DFT results

When a (001) slab of naquite (FeSi) (4.5 Å slab) is calculated with GGA-PBEsol (remark: doubtful: it includes the strain energy of another functional's geometry), the γ_surf is 2.34 J/m^2.
When Al2NP(11-20) surface (P3m1) (5.2 Å slab) is calculated with GGA-PBEsol, the γ_surf is 0.81 J/m^2.
When SrCdF4(11-20) surface (R-3m) (5.9 Å slab) is calculated with MACE-MPA-0 (machine-learned potential), the γ_surf is 0.58 J/m^2.
When CuGaO2(100) surface (Pna2_1) (10.7 Å slab) is calculated with r²SCAN, the γ_surf is 0.92 J/m^2.
We ran GGA-PBEsol on RuNiSi2(001) surface (P2_1) (4.6 Å slab) and found that its γ_surf is 2.09 J/m^2.
When ScHfCu2(110) surface (P4/mmm) (9.0 Å slab) is calculated with r²SCAN, the γ_surf is 1.58 J/m^2.
In the lab, Ge (Fd-3m) shows a surface energy of 1.06 J/m² ({111} implied). We ran GGA-PBE on simple cubic Ge(001) surface (Pm-3m) (13.5 Å slab) and found that its γ_surf is 0.43 J/m^2.
When SC16 AlAs(001) surface (10.4 Å slab) is calculated with GGA-PBEsol, the γ_surf is 0.62 J/m^2.
When 3R-CuInO2(10-10) surface (5.8 Å slab) is calculated with PBE+D3(BJ) (remark: doubtful: it includes the strain energy of another functional's geometry), the γ_surf is 1.45 J/m^2.
We ran DFT-LDA on PtNiGe2(010) surface (P2_1/m) (7.2 Å slab) (remark: doubtful: it includes the strain energy of another functional's geometry) and found that its γ_surf is 1.65 J/m^2.
We ran PET-OMat-S (machine-learned potential) on ordered Mg0.5Cd0.5Te(11-20) surface (P3m1) (7.0 Å slab) and found that its γ_surf is 0.24 J/m^2.
We ran PET-MAD-S 1.6 (machine-learned potential) on the (001) surface of rock-salt HfN (Fm-3m) (18.2 Å film) and found that its γ_surf is 1.43 J/m^2.
Experimentally, Ni (Fm-3m) has a mean surface energy of 2.28 J/m² (crystal-vapor). When face-centered cubic Ni(001) surface (5.2 Å slab) is calculated with GGA-PBE (remark: doubtful: it includes the strain energy of another functional's geometry), the γ_surf is 2.21 J/m^2.
We ran GGA-PBEsol on ZrGeO4(010) surface (Cmmm) (6.7 Å slab) and found that its γ_surf is 0.90 J/m^2.
We ran r²SCAN on TiTaC2(11-20) surface (R-3m) (7.7 Å slab) (remark: doubtful: it includes the strain energy of another functional's geometry) and found that its γ_surf is 3.71 J/m^2.
We ran DFT-LDA on the (110) surface of AlSb (F-43m) (6.6 Å film) and found that its γ_surf is 0.75 J/m^2.